DFT results

- Ba₃SnTeS₇ (space group #173): r2SCANh E_form -1.5 eV/atom
- KPdAlBr₆ (potassium palladium aluminum bromide) (space group #11): r2SCAN+rVV10 E_form -1.1 eV/atom
- EuHCl (space group #129): r2SCAN meta-GGA E_form -1.8 eV/atom
- Ca4CoO5 (space group R-3m): r2SCAN+U E_form -2.9 eV/atom